Calculated properties

the reaction Hf(CH3)2Cp2* → Hf(cyclo[CCHCHCHCH])(CH3)2(Cp)* + H* on Si-terminated HfSi(210) (axes b < c < a) was studied in harmonic transition-state theory on optB88-vdW//rev-vdW-DF2 (remark: the same calculation in rev-vdW-DF2 missed its lab check on barriers; an adsorbate's ring lies on the surface, and has nearly left its metal), where its log10 k_b (s⁻¹ per site, unit coverages) at 300 °C equals 3.1.
Within harmonic transition-state theory on r2SCAN+rVV10//rev-vdW-DF2, the reaction Ta((CH3)3CN)(N(CH3)2)3(NH2)* → Ta((CH3)3CN)(N(CH3)2)2(NH2)* + N(CH3)2* on N-terminated ε-TaN(10-11) (remark: the same calculation in rev-vdW-DF2 missed its lab check on barriers) is found to have a log10 k_b (s⁻¹ per site, unit coverages) at 300 °C of -12.0.
Within harmonic transition-state theory on r2SCAN+rVV10//rev-vdW-DF2, the dissociation of SiH2I2* into SiH2I* and I* on the Si-terminated (112) surface of tetragonal WSi2 precovered with 5.6 I atoms/nm² (A = 1.24 nm²) (remark: the same calculation in rev-vdW-DF2 missed its lab check on clean surfaces' barriers; the surface itself rearranges; the layer rearranges into a higher form than its reference, and a lower one may exist; an adsorbed state may be short-lived; the layer has a lower arrangement that the search missed; may include a further rebuilding of the surface) is found to have a log10 k_b (s⁻¹ per site, unit coverages) at 300 °C of 2.5.
Within harmonic transition-state theory on rev-vdW-DF2, the surface reaction RuH(PF3)2_ads → Ru(PF3)2_ads + H_ads on RuAl(110), Al/Ru termination (remark: this method missed its lab check on barriers; a pose with a barely broken bond is lower; the saddle has no imaginary mode on a rigid slab) is found to have a log10 k_b (s⁻¹ per site, unit coverages) at 300 °C of 9.9.
the reaction Pt(CH3)3(Cp)* → Pt(CH3)2(Cp)* + CH3* on Pt(111) was studied in harmonic transition-state theory on r2SCAN+rVV10//rev-vdW-DF2 (remark: the same calculation in rev-vdW-DF2 missed its lab check on barriers; an adsorbate's ring lies on the surface, and has nearly left its metal), where its log10 k_b (s⁻¹ per site, unit coverages) at 300 °C equals -17.8.
the reaction Ti(N(CH3)2)2Cl2* → Ti(N(CH3)2)Cl2* + N(CH3)2* on Si-terminated C49-TiSi2(021) (axes a < c < b) was studied in harmonic transition-state theory on RPBE//rev-vdW-DF2, where its log10 k_b (s⁻¹ per site, unit coverages) at 300 °C equals 4.1 and its log₁₀ of the surface reaction probability per collision from the gas phase at 300 °C equals -15.3.
Within harmonic transition-state theory on optB88-vdW//rev-vdW-DF2, the reaction AlH(CH3)2* → Al(CH3)2* + H* on Al-terminated γ-TiAl(110) precovered with 17.5 F per nm² (A = 1.37 nm²) (remark: the same calculation in rev-vdW-DF2 missed its lab check on clean surfaces' barriers; the surface itself rearranges; the layer has a lower arrangement that the search missed; the barrier may be too high, as the path starts above the reactants' lowest state; the layer rearranges into a higher form than its reference, and a lower one may exist; the search may have missed a lower arrangement of the layer; may include a further rebuilding of the surface) is found to have a log10 k_b (s⁻¹ per site, unit coverages) at 300 °C of -3.4.
Within harmonic transition-state theory on r2SCAN+rVV10//rev-vdW-DF2, the reaction Si3H8* → SiH3SiH2SiH2* + H* on Si-terminated CoSi2(111) precovered with 6.3 CH2CHCH2 per nm² (1.12 nm² cell) (remark: the same calculation in rev-vdW-DF2 missed its lab check on clean surfaces' barriers; the surface itself rearranges; the layer rearranges into a higher form than its reference, and a lower one may exist; an adsorbed state may be short-lived; the barrier may be too high, as the path starts above the reactants' lowest state; the search may have missed a lower arrangement of the layer; a lower path may have been missed; only an estimate, as no saddle converged) is found to have a log10 k_b (s⁻¹ per site, unit coverages) at 300 °C of 8.6.
Within harmonic transition-state theory on optB88-vdW//rev-vdW-DF2, the reaction SiH2I2* → SiH2I* + I* on Ni-terminated δ-Ni2Si(100) (axes b < a < c) precovered with 2.9 PF3 per nm² (A = 1.05 nm²) (remark: the same calculation in rev-vdW-DF2 missed its lab check on clean surfaces' barriers; the layer rearranges into a higher form than its reference, and a lower one may exist) is found to have a log10 k_b (s⁻¹ per site, unit coverages) at 300 °C of 3.2 and a log10 of the unblocked reaction probability per gas-surface encounter at 300 °C (no blocking by the layer) of 0.0.
the reaction Al(CH3)3* → Al(CH3)2* + CH3* on Al/Sc-terminated Al3Sc(111) precovered with 10.3 Sc per nm² (1.16 nm² cell) was studied in harmonic transition-state theory on r2SCAN+rVV10//rev-vdW-DF2 (remark: the same calculation in rev-vdW-DF2 missed its lab check on clean surfaces' barriers; may include the slab's own magnetism; the barrier may be too high, as the path starts above the reactants' lowest state), where its log10 k_b (s⁻¹ per site, unit coverages) at 300 °C equals 6.1.
Within harmonic transition-state theory on RPBE//rev-vdW-DF2, the reaction Si2H6* → SiH3SiH2* + H* on Si-terminated NbSi2(10-12) precovered with 7.8 CH3 per nm² (1.53 nm² cell) (remark: the surface itself rearranges; the layer rearranges into a higher form than its reference, and a lower one may exist; may include a further rebuilding of the surface; only an estimate, as no saddle converged) is found to have a log10 k_b (s⁻¹ per site, unit coverages) at 300 °C of 5.0.
the reaction Ni(tmeda)(C2H5)Cl* + H* → Ni(tmeda)Cl* + C2H6* on Al-terminated Ni2Al3(10-11) (tmeda: tetramethylethylenediamine) was studied in harmonic transition-state theory on optB88-vdW//rev-vdW-DF2 (remark: the same calculation in rev-vdW-DF2 missed its lab check on barriers), where its log10 k_b (s⁻¹ per site, unit coverages) at 300 °C equals -10.2.
the reaction Ti(Cp)* → Ti* + (Cp)* on Si/Ti-terminated Ti5Si3(0001) was studied in harmonic transition-state theory on RPBE//rev-vdW-DF2 (remark: the program warned about an electronic state), where its log10 k_b (s⁻¹ per site, unit coverages) at 300 °C equals 7.0.
the reaction Si2H6* + Cl* → SiH3SiH2* + HCl* on Si-terminated PtSi(011) (axes b < a < c) precovered with 6.3 Cl per nm² (1.58 nm² cell) was studied in harmonic transition-state theory on r2SCAN+rVV10//rev-vdW-DF2 (remark: the same calculation in rev-vdW-DF2 missed its lab check on clean surfaces' barriers; the barrier may be too high, as the path starts above the reactants' lowest state; the surface itself rearranges; the layer rearranges into a higher form than its reference, and a lower one may exist), where its log10 k_b (s⁻¹ per site, unit coverages) at 300 °C equals -0.7.
Within harmonic transition-state theory on RPBE//rev-vdW-DF2, the elementary step CH3OH* → CH3* + OH* on Ir(111) at an Cl precoverage of 7.8 nm⁻² (A = 1.03 nm²) (remark: the layer rearranges into a higher form than its reference, and a lower one may exist; the search may have missed a lower arrangement of the layer; a lower path, on which other bonds change too, may exist) is found to have a log10 k_b (s⁻¹ per site, unit coverages) at 300 °C of -4.8.
Within harmonic transition-state theory on RPBE//rev-vdW-DF2, Rh(hfac)* → Rh* + hfac* over Rh(100), hfac being hexafluoroacetylacetonate (hfac: hexafluoroacetylacetonate) is found to have a log10 k_b (s⁻¹ per site, unit coverages) at 300 °C of 7.3.